Within r2SCAN, SrLa3CoTi3O12 in P1 is found to have a ΔEf of -3.35 eV/atom.
Within r2SCAN+U, MgVSi2O6 in P2_1/c is found to have a mass per unit volume of 3.53 g/cc and an E_hull (compound itself excluded from the hull) of 14 meV/atom.
Within HSE06, Hf7Ge16SiO48 in P2 is found to have a net magnetic moment μ of 0.00 μB per atom.
The (001) surface of CsAlSe2 in C2/c was studied in r2SCAN, where its valence band maximum below the vacuum level equals 4.89 eV.
Ca2BiI in C2/c was studied in HSE06, where its calculated band gap equals 1.56 eV.
Within r2SCAN+U, lithiophilite (LiMnPO4) is found to have a compression modulus of 92 GPa.
Within r2SCAN+U, at the ground state's structure, BaMg2Ga2N4 in P4/m is found to have a Ce(III) 5d level depth below EC (est.) of 0.28 eV.
BaCaTe2 in R-3m was studied in r2SCAN+rVV10, where its compression modulus equals 37 GPa.
Within r2SCAN, Co3Ni4ZnGa4 in P4/mmm is found to have a ΔEf of -0.25 eV/atom.
Within r2SCAN, LiFeIr3Al in Amm2 is found to have a net magnetic moment μ of 0.00 μB per atom.
Within HSE06, Li16Zn8Al16Se37S2 in P1 is found to have a calculated lowest direct bandgap of 3.21 eV and a calculated band gap including spin-orbit coupling of 3.17 eV.
The (100) surface of Ca4Ru6O19 in I23 was studied in r2SCAN, where its γ_surf equals 0.90 J m⁻².
Within r2SCAN, Mg6HgH12 in R-3 is found to have a net magnetic moment μ of 0.00 μB per atom.
Within r2SCAN, Co5ZnAl4 in P4/mmm is found to have a rigidity modulus of 117 GPa and a Young's modulus E of 278 GPa.
Within r2SCAN, against HSE06's band edges, the H interstitial in Be4CdPo4Te in I-4 is found to have a donor level below the CBM of 1.74 eV, an acceptor CTL w.r.t. VBM of 0.45 eV, an ionisation energy of the defect's deepest level with respect to the closer band edge of 0.45 eV and a formation energy of interstitial H⁺ with the Fermi level at the valence band maximum of 1.44 eV.
Tc6CoIr3 in P21/m was studied in r2SCAN, where its V/N equals 13.8 Å³/atom.